DFT results

* orthorhombic Bi₂SnPt₃ in Cmcm: Meep, on r2SCAN wire-grid PER at 248 nm 24.2 dB, wire-grid polarizer transmittance at 248 nm 46 %
* Sr3InIrO6 in R-3c: Meep, on r2SCAN with the gap of HSE06 wire-grid PER at 248 nm 6.4 dB, wire-grid polarizer transmittance at 248 nm 78 %
* triclinic V₆Cu₁₁O₂₆ in P-1, gap: own, wavelength: 248, period: 100, width: 30, height: 150: Meep, on r2SCAN+U wire-grid PER at 248 nm 25.5 dB, wire-grid polarizer transmittance at 248 nm 48 %
* cubic AgPd₇ in Fm-3m: Meep, on r2SCAN wire-grid PER at 248 nm 18.1 dB, wire-grid polarizer transmittance at 248 nm 43 %